Calculated properties

HSEsol predicts that Sr$_{2}$UCu$_{2}$S$_{5}$ (space group C2/m) has a calculated energy gap of 1.45 eV.
HSE06 predicts that the (001) facet of strontium zirconate (space group C2/c) (11.1 Å thick film) has a calculated energy gap of 4.75 eV.
PBEsol gives a film, in (010) orientation, of NiCu$_{2}$Al$_{2}$ (thickness ≈ 7 Å, indexed as {001} in the underlying tetragonal cell, Sn substituted for the outermost Al) a calculated energy gap of 0.00 eV.
HSE06 gives the (110) surface of YMn4Si2 (space group Cmmm) (14.7 Å film) a calculated energy gap of 0.00 eV.